r²SCAN+rVV10 predicts that an adatom of Mo on free-standing monolayer MoSi2N4 (remark: such values missed their lab check) has a transition level ε(+1/0) measured from the VBM of 0.79 eV, a donor ionization energy (+1/0) of 1.12 eV and a (+1/0) transition level referenced to vacuum of -4.69 eV. r²SCAN predicts that an In atom (neighbours O at 2.12, 2.13, 2.16 and 2.27 Å; H at 1.77 Å; nearest metal Ga at 3.17 Å; 1.77 Å from the defect) at an O vacancy holding two H (charge 0; as two H on metals; the missing O was bonded to 1 In, 1 Ga and 1 Zn; nearest metals Ga at 1.7 Å, Zn at 2.1 Å, In at 2.3 Å, Ga at 3.3 Å and Ga at 3.7 Å) in a-InGaZnO (In:Ga:Zn = 1:4:1) (remark: not checked against measurements; a learned potential made the glass; with the core hole its sign may differ) has an initial-state In 1s core-level shift (CLS) from the mean In binding energy in the defect-free film of 0.24 eV and an initial-state ΔBE(In 1s) vs. the same atom without the defect of 0.23 eV. optB86b-vdW on r²SCAN geometries gives Cr diffusion by exchange with a vacancy in tetragonal molybdenum silicide (MoSi$_{2}$) [I4/mmm] (substituting for Mo, as a complex with a vacant Mo site) (remark: the same calculation in r2SCAN missed its lab check; may not be converged with the cell's size; an upper bound) a diffusion activation energy at constant vacancy concentration of 5.88 eV. HSE06 on r²SCAN geometries gives an O atom (neighbours Zn at 1.99 Å (which has 4 O), Zn at 2.07 Å (3 O), In at 2.11 Å (5 O), In at 2.22 Å (6 O); 3.22 Å from the defect) at an O vacancy (charge 0; the missing O was bonded to 4 Zn; nearest metals Zn at 1.6 Å, Zn at 1.7 Å, Zn at 1.8 Å, Zn at 1.8 Å and Ga at 3.5 Å) in a-InGaZnO (In:Ga:Zn = 1:1:4) (remark: such values missed their lab check; a learned potential made the glass; the sign means little, as η is near 1) a C_Q (e²qQ/h) of ¹⁷O of -1.68 MHz and an EFG tensor asymmetry of 0.92. TASK on r²SCAN geometries gives InGaZnO4 (R3m) with W on 6.25% of the Ga sites (7.7×10²⁰ cm⁻³) (crystal with Ga and Zn in separate layers, periodic array of neutral dopants, at the undoped r2SCAN lattice, site symmetry 3m, no spin-orbit coupling) (remark: not checked against measurements; another form is close in energy, and other methods may prefer it; one dopant per cell can't show mixed charge states) a number of conduction-band electrons per donor of 1. r²SCAN on r²SCAN+rVV10 geometries predicts that a surface Ti atom (bonded to 4 O, and to O of the adsorbate; 1.5 Å below the adsorbate-free surface's top heavy atom) beside the adsorbed product of the step OH* + MeOH → OMe* + H2O on hydroxylated (001) surface of anatase TiO$_{2}$ with 4.7 terminal OH groups per nm² (0.78 nm⁻² coverage) (remark: the real surface's full reconstruction is left out; the product may have lower forms) has a Bader charge on Ti in the ground state of 2.27 e and a final-state partial charge on Ti from Bader analysis, including the charge of the core hole of 2.07 e. G0W0@ωB97X-D3(BJ)//ωB97X-D3(BJ) gives gaseous Ni(CO)2(SMe2) (name: dicarbonyl(dimethyl sulfide)nickel) (remark: not checked against measurements) an ionisation energy of occupied level 13, counted from the highest, degenerate levels grouped of 15.2 eV, an ionisation energy of occupied level 14, counted from the highest, degenerate levels grouped of 15.3 eV, an ionisation energy of occupied level 15, counted from the highest, degenerate levels grouped of 15.9 eV, an ionisation energy of occupied level 16, counted from the highest, degenerate levels grouped of 16.0 eV, an ionisation energy of occupied level 17, counted from the highest, degenerate levels grouped of 18.4 eV and an ionisation energy of occupied level 18, counted from the highest, degenerate levels grouped of 20.3 eV. B2GP-PLYP-D3(BJ)//ωB97X-D3(BJ) gives the gas-phase dissociative electron attachment e⁻ + SeMePh → SePh⁻ + CH3 (remark: not checked against measurements) an E$_{th}$ (thermochemical, 0 K) of 0.24 eV. HSE gives a Ca–Ca defect pair (Ca$_{\mathrm{Al}}$–Ca$_{\mathrm{Al}}$) in sapphire (Al$_{2}$O$_{3}$) (ground-state configuration in each charge state) (remark: the pair may not be bound; not checked against measurements) a relaxation volume ΔV$_{rel}$ of the -2 charge state, Fermi energy at the valence band edge of 25.4 Å3, a V$_{rel}$ (q = -2, E$_{F}$ = CBM) of 9.0 Å3, a dΔE_f/dε for (001) in-plane biaxial strain (positive in tension), q = -2, ε$_{F}$ = 0 at the VBM of -963 meV/%, a rate of change of the formation energy with uniaxial-stress tensile strain along [100], q = -2, Fermi energy at the valence band edge, lowest value over orientations of -359 meV/% and a maximum strain derivative of the defect formation energy over orientations, uniaxial tension along [100], charge state -2, Fermi level at the VBM of -318 meV/%. optB86b-vdW on r²SCAN geometries gives a Sb-for-Al substitution in cubic intermetallic Al$_{3}$Sc [Pm$\bar{3}$m] (remark: not checked against measurements) a Sb impurity formation energy, referenced to bulk Sb and bulk Al of 0.86 eV. rev-vdW-DF2 gives an adlayer of EtCp on Al/Ru-terminated RuAl(110) (periodic surface cell of 1.77 square nanometres) (remark: a forced packing, past saturation) a Φ at 4.5 adsorbates per nm² of 4.04 eV and a Bader net charge per adsorbed species (mean) at 4.5/nm² of -0.58 e. HSE gives substitutional nitrogen (N_O) near the interface in an amorphous Al$_{2}$O$_{3}$-on-In$_{3}$GaZn$_{2}$O$_{8}$ stack, both layers amorphous (distance to interface 1 = 0.2 Å, in a-Al$_{2}$O$_{3}$, Al coordination number 3) (remark: one site in one model; not converged with the cell's size; this method missed its lab check) an E$_{t}$ − E$_{v}$ (+2/+1), a-In$_{3}$GaZn$_{2}$O$_{8}$ of 1.45 eV, a thermodynamic transition level (+2/+1), energy below the conduction band minimum of amorphous In$_{3}$GaZn$_{2}$O$_{8}$ of 0.82 eV, an E$_{t}$ − E$_{v}$ (+2/+1), a-Al$_{2}$O$_{3}$ of 1.28 eV and a thermodynamic transition level (+2/+1), energy below the conduction band minimum of amorphous Al$_{2}$O$_{3}$ of 4.15 eV. ωB97X-D3(BJ) predicts that gaseous Mo(NH2)4Cl has a permanent electric dipole moment (μ) of 5.19 D. r²SCAN on r²SCAN+rVV10 geometries predicts that an Al atom (bonded to C and 2 Cl, and to 2 Mo of the surface) of intact adsorbed AlMeCl2 on bare Mo(110) (coverage 0.89 per nm²) (remark: at best metastable, as a reacted form is lower) has a Bader charge on Al in the ground state of 1.88 e, a final-state partial charge on Al from Bader analysis, including the charge of the core hole of 1.23 e and a gain in QTAIM electron population of the adsorbate due to the core hole (exaggerates the charge transfer) of 1.34. HSE06 on r²SCAN+rVV10 geometries gives vacancy-compensated Pr-doped Pca2₁ HfO$_{2}$, Pr on 12.5% of cation sites and vacancies on 3.12% of O sites (zero stress, single Hf$_{28}$Pr$_{4}$O$_{62}$ SQS, lowest-energy unconstrained switching path found, 32 f.u. reversed) (remark: not checked against measurements; the polar phase is strongly distorted) an energy barrier to polarisation reversal, ΔE$_{b}$ of 68.8 meV per formula unit. PBEsol on r²SCAN geometries gives a Hf-for-Al substitution in cubic intermetallic PtAl$_{2}$ [Fm$\bar{3}$m] (remark: not checked against measurements) a Hf impurity formation energy, referenced to bulk Hf and bulk Al of 0.43 eV. HSE predicts that a Ca–Ta defect pair (Ca$_{\mathrm{Zr}}$–Ta$_{\mathrm{Zr}}$) in m-ZrO$_{2}$ (charge 0, spin 1/2, about C1 symmetry, nucleus: O with 3 Zr at 2.04 to 2.18 Å, 2.8 Å from the atom with the most spin) (remark: this charge is never the stable one) has a N$_{p}$↑ − N$_{p}$↓ in the atom's PAW sphere of 0.037 electrons. BEEF-vdW on rescaled rev-vdW-DF2 geometries gives migration of the H atom deeper into Ru at its (10$\bar{1}$0) surface (14.4 at./nm² of adsorbed H (10 per simulation cell), weakest-bound atom migrating from the shallower (≤ 2.15 Å) to the deeper (2.15–4.3 Å) subsurface region, most stable site in each, others as surface spectators) (remark: not checked against measurements) an energy barrier for the entire pathway, neglecting zero-point vibrational energy of 0.67 eV. r²SCAN predicts that N_Si in the vicinity of the SiO$_{2}$/Si(001) interface (1.5 Å into the Si from interface 2, at a site bonded to 2 O + 2 Si, Fermi level at the VBM of Si, against N2 molecules and Si) (remark: one site in one model; a nearby site is lower; a lower state of another sort isn't counted; not checked against measurements) has an E^f (q = -3) of 6.92 eV. RPBE at r²SCAN's lattice gives C on Si's site next to vanadium (V, which isn't a vacancy) on Si's site in 4H-SiC [P63mc] (4H polytype, charge -1, C1 symmetry, local vibrational mode: the 2nd highest of 5 found about its light atoms, mostly of atoms other than the defect's C, in a phonon gap) (remark: its lab check passed, but had no case like this; the defect has a further local mode, which wasn't calculated) a harmonic wavenumber for a supercell of 96 lattice sites with single-k-point sampling of 700 cm⁻¹. HSE06-D3(BJ)//r²SCAN+rVV10 gives the reaction CH2* → CH* + H* (decomposition of an adsorbed fragment; the group's H moves to a surface Ge atom that is bonded to its site) bridging neighbouring atoms of two dimers in one row (Ge and Ge) on otherwise clean Ge(001)-(2×1) surface (2.56 nm² simulation cell) (remark: not checked against measurements; other bonds change too; the surface rearranged as it relaxed) an E$_{rxn}$ of 0.82 eV. GGA-PBEsol predicts that Zn6/Ag(111) (most stable cluster geometry obtained, surface reaction not included) (remark: the same calculation in r2SCAN+rVV10 missed its lab check) has an energy released per atom when isolated adatoms aggregate into the cluster (positive if exothermic) of 0.24 eV, a detachment energy of one atom to an isolated adatom of 0.47 eV, an energy per atom relative to the bulk metal of 0.23 eV, a cohesive energy per atom of the adsorbed cluster, including its bonding to the surface, vs. free atoms (positive = bound) of 1.35 eV, a fragmentation energy into adsorbed clusters of 4 and 2 atoms of 0.84 eV and a fragmentation energy into adsorbed clusters of 3 and 3 atoms of 0.60 eV. r²SCAN predicts that an In atom (bonded to 6 O; 2.98 Å from the defect) at interstitial H (charge +1; as a hydroxyl; nearest metals Zn at 2.3 Å, Zn at 2.4 Å, Ga at 2.4 Å, Ga at 2.5 Å and In at 3.0 Å) in amorphous In-Ga-Zn oxide (In:Ga:Zn = 2:3:1) (remark: such values missed their lab check, which had only other elements; a learned potential made the glass) has a QCC C_Q for In-115 of 219 MHz and an EFG tensor asymmetry of 0.56. binary-encounter-Bethe (BEB) theory on G0W0 levels//ωB97X-D3(BJ) gives gaseous AlMe2(OMe) (name: methoxodimethylaluminium) (remark: not checked against measurements) a Maxwellian electron-impact ionization rate coefficient at T$_{e}$ = 2 eV of 2.8e-16 m³/s, a Maxwellian electron-impact ionization rate coefficient at T$_{e}$ = 3 eV of 2.6e-15 m³/s, a Maxwellian electron-impact ionization rate coefficient at T$_{e}$ = 5 eV of 1.8e-14 m³/s and a Maxwellian electron-impact ionization rate coefficient at T$_{e}$ = 10 eV of 9.8e-14 m³/s. rev-vdW-DF2 gives Zn substitutional at the Se site of freestanding single-layer 2H-WSe$_{2}$ (remark: such values missed their lab check) a transition level ε(+1/0) measured from the VBM of 0.13 eV, a donor ionization energy (+1/0) of 1.47 eV, a (+1/0) transition level referenced to vacuum of -5.19 eV, an acceptor ionization energy (0/-1) of 1.16 eV, a transition level ε(0/-1) measured down from the CBM of 0.44 eV and a (0/-1) transition level referenced to vacuum of -4.15 eV. rev-vdW-DF2 predicts that the band of the bend of OH bonded to Si and Sn (one mode per cell) at the reacting site before the step Sn-O-H* + HfCl4 → Sn-O-HfCl3* + HCl (earlier: SnCl4 binds at O-H and loses Cl as HCl, then H2O replaces the grafted group's Cl with OH, releasing HCl (three times)) on α-cristobalite SiO2(101) with 4.9 single silanols per nm² (1.6 nm² cell) (remark: not checked against measurements) has an integrated IR absorption intensity per cell, polarised along the surface normal of 19 km/mol. r²SCAN gives an O atom (bonded to 3 In and 1 Ga; 2.62 Å from the defect) at an O vacancy (charge 0; the missing O was bonded to 1 In, 2 Ga and 1 Zn; nearest metals Ga at 1.6 Å, Ga at 1.6 Å, In at 2.2 Å, Zn at 2.4 Å and In at 3.7 Å) in a-InGaZnO (In:Ga:Zn = 2:1:1) (remark: such values missed their lab check; a learned potential made the glass; the sign means little, as η is near 1) a C_Q (e²qQ/h) of ¹⁷O of -2.30 MHz and an EFG tensor asymmetry of 0.94. r²SCAN with semicore states gives a Zn atom (bonded to 5 O at 1.97 to 2.40 Å) in amorphous In-Ga-Zn oxide (In:Ga:Zn = 1:3:6) (defect-free, quenched sample 5) (remark: such values missed their lab check; a learned potential made the glass) a C_Q (e²qQ/h) of ⁶⁷Zn of 12.4 MHz. LAK on r²SCAN geometries gives a Ga atom (bonded to 4 O; 3.05 Å from the defect) at interstitial H (charge +1; as a hydroxyl; nearest metals Ga at 2.4 Å, Ga at 2.5 Å, Ga at 2.5 Å, Zn at 3.0 Å and Ga at 3.1 Å) in amorphous Ga-Zn oxide (Ga:Zn = 5:1) (remark: such values missed their lab check; a learned potential made the glass) a gallium-71 quadrupolar coupling C_Q of -11.5 MHz. r²SCAN predicts that a Zn atom (neighbours O at 1.91, 2.00 and 2.09 Å; nearest metal Zn at 2.61 Å; 2.27 Å from the defect) at an O vacancy holding one H (charge 0; as H on metal; the missing O was bonded to 1 Ga and 3 Zn; nearest metals Ga at 2.0 Å, Zn at 2.0 Å, Zn at 2.3 Å, Zn at 2.4 Å and Ga at 3.6 Å) in a-GaZnO (Ga:Zn = 1:2) (remark: a learned potential made the glass; this form is never the stable one in HSE06) has an integrated s spin density within the atom's PAW sphere of 0.070 electrons, a n$_{p}$↑ − n$_{p}$↓ within the atomic PAW sphere of 0.066 electrons and a d-orbital spin population in the atom's PAW sphere of 0.010 electrons. HSE predicts that Ti on B's site in BN [F-43m] (net spin 0 μB at charge +1 and 1 μB at charge 0) (remark: such energies were too low in their lab check) has an E$_{em}$^vert (e⁻ capture, initial q = +1) of 2.01 eV, a Franck-Condon photoionization energy for electron release from charge 0 of 3.05 eV, a vertical emission energy for radiative hole capture at charge state 0 of 2.74 eV and a vertical valence-band-to-defect transition energy, initial charge +1 of 3.78 eV. DD-PBE0 on HSE06 geometries predicts that an O–Ti defect pair (O$_{\mathrm{N}}$–Ti$_{\mathrm{Al}}$) in w-AlN (charge -1, spin 3/2, about C1 symmetry, nucleus: Ti with 3 N at 2.06 to 2.21 Å and 1 O at 2.16 Å, part of the defect and with the most spin) (remark: transition-metal guests' couplings missed their lab check; much of the isotropic part may be the PAW potential's error; the orbital term is left out, and may be large) has an isotropic HFCC of titanium-47 of 8.02 MHz.